First-principles data

polar orthorhombic (Pca21) HfO2 with La on 3.12% of the cation sites and P on 3.12% of the cation sites, stress-free, one quasi-random Hf30LaPO64 cell by r2SCAN meta-GGA (remark: not checked against measurements) => average high-frequency dielectric constant ε_∞ 4.63
t-phase Hf0.5Zr0.5O2 (P42/nmc) with 6.25% Tb (cation-site basis) and 1.56% compensating O vacancies (O-site basis), σ = 0, single SQS configuration, Hf15Zr15Tb2O63 by DFT (PBEsol) (remark: not checked against measurements) => average high-frequency dielectric constant ε_∞ 5.33
monoclinic P21/c Hf0.5Zr0.5O2 co-doped with Al (3.12%) and P (3.12%) on the cation sublattice, σ = 0, single SQS configuration, Hf15Zr15AlPO64 by DFT (PBEsol) (remark: not checked against measurements) => average high-frequency dielectric constant ε_∞ 5.00
P21/c monoclinic HfO2 in which N occupies 3.12% and H occupies 3.12% of the anion sites, fully relaxed Hf32O60N2H2 supercell by DFT-LDA (remark: not checked against measurements) => average high-frequency dielectric constant ε_∞ 5.10
monoclinic (P21/c) ZrO2 with Ca on 6.25% of the cation sites and Mo on 6.25% of the cation sites, stress-free, one quasi-random Zr28Ca2Mo2O64 cell by HSE06 hybrid DFT (remark: not checked against measurements) => average high-frequency dielectric constant ε_∞ 4.60
Y-doped polar orthorhombic HfO2 (Pca2₁) with Y on 6.25% of cation sites, compensating vacancies on 1.56% of O sites, and the dopants filling adjacent cation planes normal to b in turn, fully relaxed Hf30Y2O63 supercell by HSE06 hybrid DFT (remark: not checked against measurements) => average high-frequency dielectric constant ε_∞ 4.36
tetragonal (P42/nmc) HfO2 with S on 6.25% of the anion sites, fully relaxed Hf32O60S4 supercell by DFT-LDA (remark: not checked against measurements; the tetragonal cell is distorted, and is tetragonal only on average) => average high-frequency dielectric constant ε_∞ 5.52
ZrO2:La,Cl (P21/c monoclinic) with 6.25% cation-site La and 3.12% anion-site Cl, σ = 0, single SQS configuration, Zr30La2O62Cl2 by r2SCAN meta-GGA (remark: not checked against measurements) => average high-frequency dielectric constant ε_∞ 4.91
polar orthorhombic (Pca21) Hf0.75Zr0.25O2 with Sc on 12.5% of the cation sites and compensating vacancies on 3.12% of the O sites, σ = 0, single SQS configuration, Hf21Zr7Sc4O62 by r2SCAN meta-GGA (remark: not checked against measurements) => average high-frequency dielectric constant ε_∞ 4.71
t-phase ZrO2 (P42/nmc) with 18.8% Ho (cation-site basis) and 4.69% compensating O vacancies (O-site basis), σ = 0, single SQS configuration, Zr26Ho6O61 by DFT (PBEsol) (remark: not checked against measurements; the tetragonal cell is distorted, and is tetragonal only on average; nearer to cubic than to tetragonal) => average high-frequency dielectric constant ε_∞ 5.32
monoclinic P21/c polymorph of HfO2 doped with yttrium (12.5% of metal sites, each cation plane normal to the polar phase's b axis filled before the adjacent one is started) and compensated by oxygen vacancies (3.12% of oxygen sites), fully relaxed Hf28Y4O62 supercell by HSE06 hybrid DFT (remark: not checked against measurements) => average high-frequency dielectric constant ε_∞ 4.15
ZrO2:La,Sc (P21/c monoclinic), La on 3.12% and Sc on 3.12% of cation sites, compensating vacancies on 1.56% of O sites, σ = 0, single SQS configuration, Zr30LaScO63 by HSE06 hybrid DFT (remark: not checked against measurements) => average high-frequency dielectric constant ε_∞ 4.47